According to PBEsol, Li₂MgZrSe₄ (P2/m) has a mean separation ⟨d⟩ between lithium and its 6 closest neighbors of 2.733 Å.
According to r²SCAN, Sc8Ag4LiMg2Cu (Imm2) has a mean separation ⟨d⟩ between lithium and its 6 closest neighbors of 3.028 Å.
According to r²SCAN, ordered Na₀.₂₅Li₀.₇₅N₃ (C2/m) has a mean separation ⟨d⟩ between lithium and its 6 closest neighbors of 2.261 Å and a mean separation ⟨d⟩ between sodium and its 6 closest neighbors of 2.383 Å.